| compound | symmetry | functional | lowest optical phonon at the zone centre (negative if imaginary) [cm⁻¹] |
|---|---|---|---|
| Hg2Zn5S7 | R3m | DFT-PBEsol | 19.56 |
| Ti4AlC2Te | P-6m2 | PET-OMAD-S (machine-learned potential) | 100.5 |